At the r2SCAN level, an In atom (bonded to 5 O at 2.06 to 2.26 Å) in amorphous InGaZnO4 (defect-free, quenched sample 1) (remark: such values missed their lab check, which had only other elements; a learned potential made the glass) shows an indium-115 quadrupolar coupling C_Q of 308 MHz and a ηQ of 0.83.